Computed values

Calculations on single hydrogen atom at an oxygen vacancy site in amorphous In-Ga-Mg oxide, cation ratio In:Ga:Mg = 1:1:1 (one H–In bond (1.80 Å) and one H–Mg bond (2.06 Å), first O neighbour of H at 2.58 Å, defect in the -1 charge state) with r²SCAN (remark: a learned potential made the glass; this method's wavenumbers just missed their lab check) yield a highest harmonic wavenumber of H of 1582 cm-1 and a Bader charge of H of -0.52 e.